Simulation summary

Formula & Space group & System & Method & Result \\
\hline
Na$_2$PbHgCl$_6$ (sodium lead mercury chloride) & R3, No. 146 & uniaxial [1$\bar{1}$00] strain of +0.75% & r2SCAN meta-GGA & min. optical phonon freq. at Γ (imag. as negative) 51.27 cm⁻¹; direction-averaged optical dielectric constant 3.510; zero-frequency electronic refractive index (directional average) 1.874 \\
KNa2POS3 & Cm & at 1.5 GPa & r2SCAN meta-GGA & min. optical phonon freq. at Γ (imag. as negative) 79.34 cm⁻¹; direction-averaged optical dielectric constant 3.312; zero-frequency electronic refractive index (directional average) 1.820 \\
MgLaSn intermetallic & I4/mmm, No. 139 & - & HSE06 hybrid DFT & min. optical phonon freq. at Γ (imag. as negative) 65.05 cm⁻¹ \\
Zn$_4$Cu intermetallic & I4/mmm, No. 139 & constrained to the Pt$_4$Cu lattice & GGA-PBEsol & min. optical phonon freq. at Γ (imag. as negative) 51.37 cm⁻¹ \\